## NbW2Mo2 (Fmmm), -1% uniaxial strain along [100]
DFT-PBE results
density of states within about 0.2 eV of the Fermi energy: 0.488 states/eV per atom
strain energy per atom: 2.022 meV per atom
applied uniaxial stress (σ > 0 for tension): -3.677 GPa

## Ti2SSe2Te (P3m1), +3% (0001) biaxial strain, out-of-plane dimension fixed
rev-vdW-DF2 results
remark: doubtful
density of states within about 0.2 eV of the Fermi energy: 0.503 states/eV per atom

## NbC (P6_3/mmc)
DFT-PBEsol results
density of states within about 0.2 eV of the Fermi energy: 0.211 states/eV per atom

## MnCoNiPb (F-43m), constrained to the MnCoNiSn lattice
rVV10 results
density of states within about 0.2 eV of the Fermi energy: 0.904 states/eV per atom
Fermi-surface average of vF: 3.108 10⁵ m/s
spin polarization ratio near the Fermi energy: -45.78 %
highest spin magnetic moment among all atomic sites: 3.382 Bohr magnetons

## Ta2Ru2IrCo3 (C2/m), +0.75% biaxial strain in the (001) plane
DFT-PBEsol results
density of states within about 0.2 eV of the Fermi energy: 0.997 states/eV per atom
strain energy per atom: 2.770 meV per atom
mean in-plane stress σ∥ (positive = tensile): 4.527 GPa

## CdTiO2Te (P4/mmm)
DFT (LDA) results
density of states within about 0.2 eV of the Fermi energy: 0.224 states/eV per atom

## In2GaAlSe6 (R3)
r2SCAN+rVV10 results
remark: doubtful
density of states within about 0.2 eV of the Fermi energy: 0.011 states/eV per atom

## bcc In
DFT-PBEsol results
density of states within about 0.2 eV of the Fermi energy: 0.463 states/eV per atom
Fermi-surface average of vF: 15.10 10⁵ m/s
elastic tensor component C11: 43.59 GPa
elastic tensor component C12: 46.62 GPa
elastic tensor component C44: 11.54 GPa